Simulation summary

| formula | space group | theory | remark | formation energy from the elements [eV per atom] |
|---|---|---|---|---|
| CoNi₄Cu₂ intermetallic | C2/m | DFT-PBEsol | - | 0.04 |
| Fe9Al2Ga | C2/c | DFT-HSE06 | doubtful: it includes the strain energy of another functional's geometry | -0.02 |
| ordered Zn₀.₅Cd₀.₅Te₀.₅Se₀.₅ | P4/mmm | DFT-PBEsol | - | -0.28 |
| zirconium carbide Zr₆C | P-31m | DFT-PBEsol | - | -0.23 |
| WMoRuCo5 | P1 | DFT-r2SCAN | - | 0.11 |
| MoAu3Te4 | P-43m | DFT (LDA) | doubtful: it includes the strain energy of another functional's geometry | 0.02 |
| magnesium bismuth iodide Mg₂BiI | P4/mmm | PET-OMat-S (machine-learned potential) | - | -0.40 |
| Al6Te2S | C2/m | DFT-PBEsol | - | -0.05 |
| copper silver gallium selenide CuAgGa₂Se₄ | Aem2 | DFT-r2SCAN | - | -0.51 |
| Ag₂SSiTe₃Zn | Cm | DFT-HSE06 | doubtful: it includes the strain energy of another functional's geometry | -0.32 |
| BaBi₂Ca₂OSr | I4mm | MACE-MPA-0+D3(BJ) (machine-learned potential) | - | -1.65 |
| O₄SbV | Cmc2₁ | DFT-PBEsol | - | -1.89 |
| manganese cadmium gallium carbide Mn₄CdGaC₂ | P-6m2 | DFT-r2SCAN | - | -0.13 |
| C9Si7 | P3m1 | DFT (LDA) | doubtful: it includes the strain energy of another functional's geometry | 0.46 |
| BaHO₂V | P4/mmm | DFT-HSE06 | - | -2.26 |
| ordered In₀.₄Ga₀.₂Al₀.₄Sb | I-4m2 | optB88-vdW | - | -0.16 |